We ran HSE06 on Ge_Si in CNSi2Ti4 [P-3m1, trigonal] (1 of 8 replaced) (remark: doubtful: it includes the strain energy of another functional's geometry) and found that its substitutional energy is 0.04 eV.